Calculated properties

DFT-r2SCAN predicts that Ta₃VMo₈ in Immm (remark: metallic, and in good metals electrons carry most of the heat) has a K/μ of 2.21, a longitudinal sound velocity of 5.84 km s⁻¹, a vt of 3.10 km s⁻¹, a Debye velocity of 3.46 km s⁻¹, a θD of 410 K and a κph,min of 1.1 W/(m K).